{"formula": "BaPt2Si", "sg": "Pmmn", "xc": "MACE-MPA-0 (machine-learned potential)", "softest optical mode frequency at q = 0 (negative if unstable) [cm^-1]": 50.61}